Q: What does mBEEF give for Ti<sub>2</sub>CoPd [Cmmm, no. 65]?
A: The computed band gap is 0.00 eV.

Task: estimate the DFT (PBEsol) result for Mg<sub>2</sub>Zn<sub>2</sub>Te<sub>3</sub>Se [Pm, no. 6].
Answer: mean electron mass 0.14 m_e

Task: estimate the DFT (PBEsol) result for a substitutional Cd impurity at the Si site in L12 trinickel silicide (1 of 8 replaced).
Answer: substitution energy 2.92 eV

Task: estimate the optB88-vdW result for a substitutional Sb impurity at the Cd site (site 2 of 2) in Mg<sub>3</sub>Cd<sub>3</sub>Zn<sub>2</sub>Se<sub>8</sub> [P-4, no. 81] (1 of 6 replaced) (remark: doubtful).
Answer: net spin moment of the cell 0.333 μB and largest spin moment on one atom 0.080 μB

Q: What does r2SCAN meta-GGA give for a neutral Li-on-Ti antisite in LiTiNO [Pmmn] (32-atom cell) (remark: doubtful: the moment doesn't fit the electron count, so bands are partly filled on this k-mesh)?
A: The net spin moment of the cell is 1.875 μB and the largest spin moment on one atom is 0.289 μB.

Task: estimate the HISS result for YZn<sub>12</sub> [C2/m, no. 12].
Answer: density of states within about 0.4 eV of the Fermi level 0.177 states/eV per atom

Q: What does MACE-MPA-0 (machine-learned potential) give for the (11-20) surface of Dy2O2S [P-3m1] (3.8 Å film)?
A: The surface energy is 1.07 J/m2.

Q: What does r2SCAN+SOC give for the (001) surface of LaIr4Ge6 [I-42m] (13.4 Å film)?
A: The density of states within about 0.2 eV of the Fermi level is 0.469 states/eV per atom.